DFT results

When Co1 Fe7 (space group Fm-3m) is calculated with r²SCAN+rVV10, the ΔE_f is 0.09 eV atom⁻¹. When Co1 Cu1 Ni1 Ti1 (space group Pmmm) is calculated with SevenNet-0 (machine-learned potential) (remark: without LO-TO splitting), the ω_max(Γ) is 245 1/cm. We ran PBEsol+DMFT on Fe3 Mn2 Pd1 Pt2 (space group Pmm2) (remark: not the ground state) and found that its largest screened d-shell local moment in the paramagnetic phase is 3.696 μ_B and its largest instantaneous d-electron local moment is 3.835 μ_B. When Mo5 Nb6 Ni1 (space group Immm) is calculated with PBEsol (remark: without LO-TO splitting), the ω_max(Γ) is 253 1/cm. When Fe2 Ni1 Pd1 Sn4 Ta4 (space group I-4) is calculated with HSE06, the density ρ is 11.42 g/cm3, the average nearest-neighbor distance ⟨d_NN⟩ is 2.547 angstrom, the lattice parameter a is 5.993 angstrom, the c is 11.95 angstrom and the average nearest-neighbor distance at the 8-coordinate Fe site is 2.563 angstrom. When Fe4 Mn1 Pd1 Pt2 (space group Pmmm) is calculated with PBEsol, the V/N is 13.1 Å³ per atom. Experiment gives LaPb2 (phase not stated) a formation enthalpy of -180.8 kJ/mol, or -0.6246 eV/atom (direct isoperibol calorimetry). When LaPb2 (space group Cmmm) is calculated with PBEsol, the ΔE_f is -0.57 eV atom⁻¹. We ran rev-vdW-DF2 on S3 Se3 Ti1 Zr2 (space group R3) (uniaxial [11-20] strain of +1%, laterally clamped) and found that its E_strain is 0.812 meV per atom and its tension-positive uniaxial stress is 1.198 GPa. When Fe1 Ge2 Mn1 Zr1 (space group I-4m2) is calculated with PBEsol+DMFT, the largest screened d-shell local moment in the paramagnetic phase is 2.593 μ_B and the largest instantaneous d-electron local moment is 2.966 μ_B. We ran PBEsol on Hf1 P1 Si1 Zr1 (space group P-6m2) and found that its lowest ω_opt(Γ) (< 0 if imaginary) is 84.23 1/cm. We ran PBEsol on Ga1 In1 S2 Se1 (space group Cm) and found that its bulk elastic modulus is 29 GPa. We ran HSE12s on Ag2 Cu4 In3 Pd1 Sn2 (space group Pm) (uniaxial [001] strain of +3%, laterally clamped) and found that its calculated band gap E_g is 0.00 eV. We ran r2SCAN on Hf2 O1 Sn1 (space group Fdd2) and found that its N(E) within ~0.2 eV of E_F is 0.236 states/eV per atom. We ran MACE-MPA-0 (machine-learned potential) on Br2 I2 Li2 Zn1 (space group P1) (uniaxial [010] strain of +2%, laterally clamped) and found that its E_strain is 0.759 meV per atom and its tension-positive uniaxial stress is 0.365 GPa. We ran MEAM (force field) on Ni3 Ti1 (space group P6_3/mmc) and found that its V/N is 12.1 Å³ per atom. We ran PBEsol on Te4 Ti3 (space group R-3) and found that its bulk elastic modulus is 33 GPa. We ran PBEsol on O8 Sr3 V2 (space group R-3m) (biaxial ε_∥ = +1%, (10-10) plane) (remark: doubtful) and found that its harmonic mean of the directional hole effective masses is 2.024 m0. We ran SG4 on Ir10 Ta1 V1 (space group Imm2) and found that its N(E) within ~0.4 eV of E_F is 0.858 states/eV per atom. We ran r²SCAN+D3(BJ) on C2As2O6S2 (space group C2/c) (at 6 GPa) (remark: doubtful) and found that its average electron effective mass is 2.46 m0. We ran N12 on Al2 Ca1 P2 (space group R-3m) and found that its V/N is 20.2 Å³ per atom. We ran r²SCAN+rVV10 on Ge2 Se1 Te1 (space group Pmn2_1) and found that its harmonic mean of the directional hole effective masses is 0.215 m0. When SrFeCr2O8 (space group P-3m1) (+1% uniaxial strain along [11-20]) is calculated with mTASK, the N(E) within ~0.4 eV of E_F is 0.264 states/eV per atom, the spin polarization P close to the Fermi level is -99.96 % and the highest spin magnetic moment among all atomic sites is 4.129 μ_B. When Na4CuCl5 (space group R3m) is calculated with vdW-DF-C09 (remark: doubtful: it includes the strain energy of another functional's geometry), the ΔE_f is -1.61 eV atom⁻¹. When Nb1 Ni4 (space group I4/m) is calculated with r2SCAN, the bulk elastic modulus is 226 GPa.